Calculated properties

crystal & symmetry & system & theory & remark & result \\
\hline
m-hafnium oxide & - & Ti-N pair (Ti_Hf–Nᵢ), charge state -1, at the O site coordinated by 3 Hf at 2.04–2.14 Å & DFT (r2SCAN) & such values missed their lab check & initial-state ΔBE(O 1s) vs. defect-free crystal (single atom at r = 0.9 Å from defect center) 1.16 eV; initial-state ΔBE(O 1s) vs. defect-free crystal (single atom at r = 2.2 Å from defect center) -0.03 eV; initial-state ΔBE(O 1s) vs. defect-free crystal (single atom at r = 2.4 Å from defect center) -0.62 eV; initial-state ΔBE(O 1s) vs. defect-free crystal (single atom at r = 2.6 Å from defect center) -0.19 eV; initial-state ΔBE(O 1s) vs. defect-free crystal (single atom at r = 2.7 Å from defect center) -0.34 eV; initial-state ΔBE(O 1s) vs. defect-free crystal (single atom at r = 2.9 Å from defect center) -0.32 eV \\
amorphous InGaZnO₄ surface with 6.9 OH groups per nm² & - & band of the symmetric N-C stretch of CH2 bonded to C and N (mixed with the N-Si stretch of SiH2 bonded to N and O; rock of CH3 bonded to C; the lower in wavenumber of 2 such; one mode per cell) at the reacting site before the step O-H* + O-SiH2(NEt2)* → (O)2SiH2* + HNEt2 (earlier: SiH2(NEt2)2 binds at O-H and loses NEt2 as HNEt2), 1.2 nm² surface cell & DFT (PBEsol) & not checked against measurements; one small patch, and a learned potential made the glass; rough, from few k-points & in-plane IR intensity per cell (x + y) 0.9 km/mol \\
pristine (10-10) surface of wurtzite ZnO & - & ordered monolayer of the phosphonic acid C11H25O4P (R-PO(OH)2 → RPO3H* + H*, R = 11-hydroxyundecyl, H* on a surface anion), 2-molecule cell, 2.39 molecules/nm² & rev-vdW-DF2 & this kind of calculation missed its lab check; protons moved, so the layer isn't quite the equation's product & monolayer thickness (top atom of the uncoated surface to top atom of the molecules, excluding H) 10.1 angstrom \\
a-In–Ga–Zn–O with cation ratio In:Ga:Zn = 1:3:6 & - & O atom (of a hydroxyl; neighbours Zn at 1.97 Å (which has 4 O), Zn at 2.07 Å (4 O), In at 2.34 Å (6 O); H at 0.993 Å; 0.99 Å from the defect) at interstitial H (charge +1; as a hydroxyl; nearest metals Zn at 2.3 Å, Zn at 2.4 Å, Zn at 2.5 Å, Zn at 2.6 Å and In at 2.8 Å) & DFT (r2SCAN) & not checked against measurements; a learned potential made the glass; includes a lasting rearrangement of the glass; without the cell's charged background, about 0.2 eV higher per unit of positive charge; with the core hole its sign may differ & initial-state ΔBE(O 1s) vs. the O mean in the defect-free film 0.80 eV; O 1s binding energy shift without final-state effects, relative to the same atom in the absence of the defect 0.59 eV \\
thermal ALD of ScSi on Sc/Si-terminated ScSi(010) (axes c < a < b) from ScCp3, then SiHCl3, then H2 & - & doses: 10 Pa for 2 s then 100 Pa for 10 s then 100 Pa for 10 s, with 5 s purges & a mean-field microkinetic model on r²SCAN+rVV10//rev-vdW-DF2 (worse than guessing on published processes) & this model missed its lab check; the model has no silicide that is richer in Si; the precursor already loosens a ligand as it lands; the model has no sink for the precursor's carbon, so any that stays limits growth; some by-products' volatility is assumed; no growth of ScSi, with solid ScCl3 favoured; that may be false, as this functional puts deposition too far uphill & net areal density of Sc atoms added per cycle at 100 °C 0.00 atoms/nm² \\
monoclinic zirconia & P2₁/c, #14 & substitutional Ba impurity at the Zr site (Ba_Zr), spin-polarized, total moment 1 μB at charge state -1 and 0 μB at charge state -2 & HISS & one charge is never the lowest (negative U); such values missed their lab check & Franck–Condon relaxation energy in charge state -1 after a vertical transition from charge state -2 1.46 eV; Huang–Rhys factor on the q = -1 potential energy surface, starting from the q = -2 structure 46; effective phonon frequency ħΩ for charge state -1 in the -1/-2 configuration coordinate diagram 28 meV; Franck–Condon relaxation energy in charge state -2 after a vertical transition from charge state -1 1.78 eV; Huang–Rhys factor on the q = -2 potential energy surface, starting from the q = -1 structure 59; effective phonon frequency ħΩ for charge state -2 in the -1/-2 configuration coordinate diagram 27 meV \\
gallium nitride (GaN) & - & substitutional Hg impurity at the Ga site (Hg_Ga), charge +1, spin 1, about Cs symmetry, nucleus: N with 3 Ga at 1.95 to 1.96 Å and 1 Hg at 2.29 Å, with the most spin, mean of 2 alike & hybrid DFT (HSE06) & - & smallest-magnitude principal value of the ¹⁴N hyperfine tensor -2.35 MHz; ¹⁴N A-tensor eigenvalue of intermediate magnitude -3.51 MHz; A(¹⁴N) principal value (largest in magnitude) 36.5 MHz; core-polarization correction to the ¹⁴N Fermi-contact hyperfine coupling -14.0 MHz \\
amorphous Ga-Zn mixed oxide with a molar Ga-to-Zn ratio of 2:1 & - & defects: none & r²SCAN ΔSCF & such values missed their lab check; a learned potential made the glass & change in the average core-level binding-energy difference O 1s minus Zn 2p from crystalline ZnO, maximum among 8 quenched samples 0.09 eV; 1σ scatter of the shift in mean BE(O 1s) − mean BE(Zn 2p) over 8 quenched structures 0.07 eV \\
a-In–Ga–Zn–O with cation ratio In:Ga:Zn = 5:1:6 & - & O atom (neighbours Ga at 1.85 Å (which has 4 O), Zn at 2.10 Å (4 O), Zn at 2.11 Å (4 O), In at 2.48 Å (6 O); 1.64 Å from the defect) at an O vacancy (charge +2; the missing O was bonded to 1 In, 1 Ga and 2 Zn; nearest metals Zn at 1.9 Å, Zn at 2.2 Å, Ga at 2.4 Å, In at 2.6 Å and Zn at 3.1 Å) & LAK ΔSCF on r²SCAN geometries & not checked against measurements; a learned potential made the glass; without the cell's charged background, about 0.2 eV higher per unit of positive charge & O 1s binding energy relative to the average for oxygen in the defect-free film 0.68 eV \\
reaction H₂O₂* → 2 OH* on Rh(111) precovered with 1.9 (EtCp) per nm² & - & supercell area of 1.57 nm² & r²SCAN+rVV10//rev-vdW-DF2 & not checked against measurements; the slab's lower magnetic state isn't used & reaction energy with each species adsorbed separately -3.19 eV \\
HfO₂:Gd (Pca2₁, 6.25% cation-site substitution, 1.56% of O sites vacant for charge balance) & - & (001) layer under equibiaxial strain of +2%, one Hf₃₀Gd₂O₆₃ special quasi-random cell, domain-wall-free switching with interchange of spacer and polar sublayers & DFT (LDA) & not checked against measurements & reaction energy of polarization switching, E_final − E_initial, without dopant rearrangement 13.2 meV per formula unit; Ps along c (ΔP/2) 45.7 μC/cm2 \\
hydroxylated α-cristobalite SiO₂(101) (single silanols, 4.9 OH/nm²) & - & band of the O-H stretch of OH bonded to Si (2 modes per cell) at the reacting site before the step O-SiMe3* + AlCl3 → O-AlCl2* + SiMe3Cl (earlier: SiMe3(NMe2) binds at O-H and loses NMe2 as HNMe2), 1.6 nm² surface cell & rev-vdW-DF2 & not checked against measurements & IIR per cell (E ⊥ surface) 31 km/mol \\